Computed values

MgHf5N6 (C2/m) | r2SCAN | mean atomic volume 11.4 Å^3/atom
rhombohedral SnInNi3Se2 (R-3m) | r²SCAN+rVV10 | mean atomic volume 16.8 Å^3/atom